Computed values

At the SevenNet-0 (machine-learned potential) level, barium disilicide (BaSi2) (space group P6/mmm, #191) (at 1 GPa) shows a lowest ω_opt(Γ) (< 0 if imaginary) of -37.60 cm⁻¹. At the PET-OMat-S (machine-learned potential) level, Sn6SSe2Te3 (space group C2/m, #12) shows a lowest ω_opt(Γ) (< 0 if imaginary) of -47.33 cm⁻¹. At the PBE level, ordered Si0.5Ge0.25Sn0.25 (space group Pm, #6) shows a lowest ω_opt(Γ) (< 0 if imaginary) of 41.75 cm⁻¹. According to PET-OMat-S (machine-learned potential), ordered Sn0.25Ge0.125Si0.625 (space group Cmm2, #35) has a lowest ω_opt(Γ) (< 0 if imaginary) of 63.34 cm⁻¹. According to PET-MAD-S 1.6 (machine-learned potential), Sn4Cu (space group Ccce, #68) (remark: doubtful: it relaxed to a cell whose proportions differ from the given one's by over 8%) has a lowest ω_opt(Γ) (< 0 if imaginary) of 28.30 cm⁻¹. According to r2SCAN+D3(BJ), Mg3As2 (space group Pn-3m) has a lowest ω_opt(Γ) (< 0 if imaginary) of -30.93 cm⁻¹, an ε∞ (isotropic average) of 7.840, a directionally averaged long-wavelength refractive index of 2.800 and a linear birefringence (e-ray index minus o-ray index) of 0.000. At the PET-OMat-S (machine-learned potential) level, NbZrSi2 (space group Immm, #71) shows a lowest ω_opt(Γ) (< 0 if imaginary) of 63.41 cm⁻¹. According to MACE-MPA-0+D3(BJ) (machine-learned potential), huntite-type Sc3YB4O12 has a lowest ω_opt(Γ) (< 0 if imaginary) of 42.56 cm⁻¹.